Simulation summary

We ran B3LYP-D4/C-PCM with no outer waters on aqueous [La(SO4)(H2O)8]⁺ (capped square antiprismatic, singlet, ligand bound by 1 sulfuryl O; ligand, in any protonation state: sulfate) and found that its highest normal-mode frequency (harmonic) is 3840 cm-1.
We ran B3LYP-D4/C-PCM with no outer waters on aqueous [Mn(C6H5O7)(H2O)3] (octahedral, quintet, ligand bound by 1 alcohol O and 2 carboxyl O, protonated at carboxyl O; ligand, in any protonation state: citrate) and found that its highest normal-mode frequency (harmonic) is 3825 cm-1.
When aqueous [NbO(HSO4)(SO4)(H2O)3] (pentagonal bipyramidal, singlet, ligand bound by 3 sulfuryl O, protonated at sulfuryl O; ligand, in any protonation state: sulfate) is calculated with B3LYP-D4/C-PCM with no outer waters, the highest normal-mode frequency (harmonic) is 3780 cm-1.
When the uncharged aqueous species [Ti(C₆H₁₃NO₃)(OH)₂] (distorted octahedral, singlet, ligand bound by 2 alcohol O, 1 alcohol OH and 1 amine N, protonated at coordinated alcohol O; ligand, in any protonation state: triethanolamine) is calculated with B3LYP-D4/C-PCM with no outer waters, the highest normal-mode frequency (harmonic) is 3806 cm-1.
We ran B3LYP-D4/C-PCM with no outer waters on [Ti(C₃H₂O₄)₂(OH)₂]²⁻ in aqueous solution (octahedral, singlet, ligand bound by 4 carboxyl O; ligand, in any protonation state: malonate) and found that its highest normal-mode frequency (harmonic) is 3805 cm-1.
When the aqueous [Hf(C₃H₂O₄)(OH)(H₂O)₅]⁺ ion (square antiprismatic, singlet, ligand bound by 2 carboxyl O; ligand, in any protonation state: malonate) is calculated with B3LYP-D4/C-PCM with no outer waters, the highest normal-mode frequency (harmonic) is 3841 cm-1.